Computed values

r²SCAN gives a (100)-oriented surface of Co2AgCu (I4/mmm) (5.3 Å thick) a magnetic moment per atom of 0.97 Bohr magnetons per atom. r²SCAN gives Co3Pd (I4/mmm) a magnetic moment per atom of 1.53 Bohr magnetons per atom. r²SCAN gives TaMn4Cr (Amm2) (remark: doubtful) a magnetic moment per atom of 1.43 Bohr magnetons per atom. GGA-PBEsol gives a (110)-oriented surface of ordered CoNiGe0.5Si1.5 (Fmm2) (11.0 Å thick) a magnetic moment per atom of 0.03 Bohr magnetons per atom. GGA-PBEsol predicts that CoNi2Cu (P4/mmm) has a magnetic moment per atom of 0.68 Bohr magnetons per atom. HSE gives the (100) surface of TiNi3Al4 (I4/mmm) (7.7 Å film) a magnetic moment per atom of 0.29 Bohr magnetons per atom. GGA-PBEsol predicts that a slab cut parallel to the (10-10) plane of ZrAuIn (film thickness ~12 Å, plane indexed on the ordered lattice, Cu replacing the outermost Au atoms) has a magnetic moment per atom of 0.11 Bohr magnetons per atom. GGA-PBEsol predicts that a (101)-oriented surface of TbTi2Ga4 (I4/mmm) (12.6 Å thick) has a magnetic moment per atom of 0.91 Bohr magnetons per atom. r²SCAN+rVV10 gives a (10-11)-oriented surface of Co3Cu2 (R-3m) (8.5 Å thick) a magnetic moment per atom of 1.10 Bohr magnetons per atom. r²SCAN predicts that the (11-20) surface of Mn4AlSnC2 (P-6m2) (5.9 Å film) (remark: not the ground state) has a magnetic moment per atom of 1.40 Bohr magnetons per atom. HSE gives a (110)-oriented surface of Fe4Co3PtNi2 (P4mm) (4.0 Å thick) (remark: doubtful) a magnetic moment per atom of 2.06 Bohr magnetons per atom. GGA-PBEsol predicts that ordered Mo0.5W0.5PO4F (P-1) (remark: doubtful) has a magnetic moment per atom of 0.07 Bohr magnetons per atom. HSE gives a slab cut parallel to the (010) plane of Mn2Ag2AlS6 (film thickness ~10 Å, plane indexed on the ordered lattice, Se replacing the outermost S atoms) a magnetic moment per atom of 0.45 Bohr magnetons per atom. r²SCAN+rVV10 gives Sc4ZrTi6Mn5P8 (Cmm2) (remark: doubtful) a magnetic moment per atom of 0.42 Bohr magnetons per atom. GGA-PBEsol predicts that a (10-10)-oriented surface of FeCo8Ni3 (P-31m) (11.1 Å thick) has a magnetic moment per atom of 1.49 Bohr magnetons per atom. r²SCAN predicts that CuNb2O6 (P-1) (remark: not the ground state) has a magnetic moment per atom of 0.11 Bohr magnetons per atom. r²SCAN+rVV10 gives the (11-20) surface of CsScMnBr6 (P312) (6.8 Å film) a magnetic moment per atom of 0.56 Bohr magnetons per atom. GAM predicts that a (001)-oriented surface of Co4Ni (Immm) (18.3 Å thick) has a magnetic moment per atom of 1.57 Bohr magnetons per atom. GGA-PBEsol gives a (110)-oriented surface of Heusler MnRu2Ga (4.2 Å thick) (remark: not the ground state) a magnetic moment per atom of 0.50 Bohr magnetons per atom. r²SCAN gives a slab cut parallel to the (100) plane of EuZnSbF (≈8 Å thick, Sb → As substitution at the outermost Sb sites) a magnetic moment per atom of 1.75 Bohr magnetons per atom. OFR2 gives U2Pt2In (P4/mbm) (remark: not the ground state) a magnetic moment per atom of 0.76 Bohr magnetons per atom. r²SCAN+rVV10 predicts that a (100)-oriented surface of Ru2Co3 (C2/m) (10.9 Å thick) has a magnetic moment per atom of 1.59 Bohr magnetons per atom. HSE03 gives FePbO3 (R-3) (remark: doubtful: the run may have ended in a false, metastable or unconverged electronic or spin state) a magnetic moment per atom of 0.40 Bohr magnetons per atom. HSE predicts that the (100) surface of MoMn2B4 (Immm) (7.5 Å film) has a magnetic moment per atom of 0.79 Bohr magnetons per atom. GGA-PBEsol gives a (100)-oriented surface of VPt7 (I4/mmm) (5.8 Å thick) a magnetic moment per atom of 0.02 Bohr magnetons per atom. HSE predicts that a (10-10)-oriented surface of TiPdIn (P-62m) (4.4 Å thick) has a magnetic moment per atom of 0.33 Bohr magnetons per atom. r²SCAN predicts that a slab cut parallel to the (10-10) plane of Zr3Mn3Ge2Si (film thickness ~11 Å, plane indexed on the ordered lattice, Ga replacing the outermost Ge atoms) has a magnetic moment per atom of 0.85 Bohr magnetons per atom. r²SCAN gives MnFe3Pt4Ni5 (Cm) a magnetic moment per atom of 1.42 Bohr magnetons per atom. HISS gives MgFe4Sn6 (I-42m) a magnetic moment per atom of 0.93 Bohr magnetons per atom. r²SCAN gives ordered AmAs0.5P0.5 (P4/mmm) a magnetic moment per atom of 3.00 Bohr magnetons per atom. r²SCAN predicts that a slab cut parallel to the (110) plane of Cr3Pd2 (≈8 Å thick, Cr → Fe substitution at the outermost Cr sites) (remark: doubtful) has a magnetic moment per atom of 0.89 Bohr magnetons per atom. r²SCAN predicts that IrCo4 (I4/m) has a magnetic moment per atom of 1.72 Bohr magnetons per atom.